DFT results

Al$_{4}$CuNi$_{3}$ (Pmmm, orthorhombic) by PET-OMat-S (machine-learned potential) => wavenumber of the lowest-lying optical phonon at the Brillouin zone centre (negative if imaginary) 66.93 cm^-1
BiHfZr2N4 (P2/m) by hybrid DFT (HSE06) => wavenumber of the lowest-lying optical phonon at the Brillouin zone centre (negative if imaginary) -98.87 cm^-1
MgAs$_{2}$ (Cmce, orthorhombic) by SevenNet-l3i5 (machine-learned potential) => wavenumber of the lowest-lying optical phonon at the Brillouin zone centre (negative if imaginary) 45.83 cm^-1
ordered Cd$_{0.2}$Mg$_{0.4}$Zn$_{0.4}$Se$_{0.2}$Te$_{0.8}$ (Cm, monoclinic) by PET-OMat-S+D3(BJ) (machine-learned potential) => wavenumber of the lowest-lying optical phonon at the Brillouin zone centre (negative if imaginary) 18.76 cm^-1
Pt$_{4}$Pd$_{4}$Mg (I4/mmm, tetragonal) by PET-OMat-S (machine-learned potential) => wavenumber of the lowest-lying optical phonon at the Brillouin zone centre (negative if imaginary) 91.93 cm^-1
AlNaS$_{2}$ (P$\bar{3}$m1, trigonal) by hybrid DFT (HSE06) => wavenumber of the lowest-lying optical phonon at the Brillouin zone centre (negative if imaginary) 130.4 cm^-1
AgW$_{6}$Se$_{8}$ (R$\bar{3}$, rhombohedral) by GFN1-xTB (tight binding) => wavenumber of the lowest-lying optical phonon at the Brillouin zone centre (negative if imaginary) -37.21 cm^-1
Zn$_{4}$CdMgTe$_{6}$ (P3m1, trigonal) by PET-OMat-S+D3(BJ) (machine-learned potential) => wavenumber of the lowest-lying optical phonon at the Brillouin zone centre (negative if imaginary) 20.26 cm^-1